Simulation summary

At the r2SCAN+rVV10 level, antimony-sulfur glass (35 at.% Sb and 65 at.% S) (remark: a learned potential made the glass) shows a density (d) of 3.889 g/cm3, a Young's modulus (Y) of 19.7 GPa, a mean bond length ⟨d⟩ of 2.466 angstrom and an energy of formation from the elements of -0.155 eV per atom.

According to r2SCAN+rVV10, In-Ge-Zn-Sn-O glass (cation ratio In:Ge:Zn:Sn = 63:18:14:5) (remark: a learned potential made the glass) has a density (d) of 6.306 g/cm3, a Young's modulus (Y) of 106 GPa, a mean coordination of the cations of 5.30, a mean bond length ⟨d⟩ of 2.084 angstrom and an energy of formation from the elements of -1.76 eV per atom.